GaMe3 adsorbed on bare Si(111), with adatoms and rest atoms (2×2), coverage 0.65 per nm², intact; ωB97M-V//r2SCAN+rVV10 (remark: the same calculation in r2SCAN+rVV10 missed its lab check; at best metastable, as a reacted form is lower in r2SCAN+rVV10); electronic adsorption energy ΔE_ads, exothermic negative: -1.02 eV
MoH2Cp2 adsorbed on Si-terminated tetragonal MoSi2(112) precovered with 3.0 (Cp) per nm², 1.65 nm² cell; r2SCAN+rVV10//rev-vdW-DF2 (remark: the same calculation in rev-vdW-DF2 missed its lab check on clean surfaces; the search may have missed a lower arrangement of the layer); adsorbate binding energy (negative = attractive): -1.09 eV
CH3CHNCH3 adsorbed on Al-terminated Ni2Al3(10-11); optB88-vdW//rev-vdW-DF2 (remark: the same calculation in rev-vdW-DF2 missed its lab check); adsorbate binding energy (negative = attractive): -2.39 eV; reaction energy to form it from the gases CH4, NH3 and H2: 1.02 eV
CF3 adsorbed at the bare (-111) face of monoclinic ZrO2, coverage 0.75 per nm², intact; rev-vdW-DF2//r2SCAN+rVV10 (remark: not checked against measurements; at best metastable, as a reacted form is lower in r2SCAN+rVV10); electronic adsorption energy ΔE_ads, exothermic negative: -1.43 eV
CoCp2 adsorbed on aminated monoclinic HfO2(001), with 3.8 bridging NH2 and 3.8 bridging OH per nm², coverage 0.95 per nm², intact; RPBE-D3//r2SCAN+rVV10 (remark: not checked against measurements; the surface is metastable, as it has a lower form); electronic adsorption energy ΔE_ads, exothermic negative: -0.64 eV
MoF6 on clean Pd(111), coverage 0.95 per nm², intact; r2SCAN+rVV10 (remark: this method missed its lab check); electronic adsorption energy ΔE_ads, exothermic negative: -0.98 eV
Ta(NtBu)(NEt2)3 adsorbed on bare wurtzite ZnO(10-10), coverage 0.54 per nm², intact; r2SCAN+rVV10 (remark: not checked against measurements); electronic adsorption energy ΔE_ads, exothermic negative: -3.17 eV
acetic acid adsorbed on fluorinated MgO(111), with 13.1 bridging F per nm², coverage 1.09 per nm², intact; r2SCAN+rVV10 (remark: not checked against measurements); electronic adsorption energy ΔE_ads, exothermic negative: -0.30 eV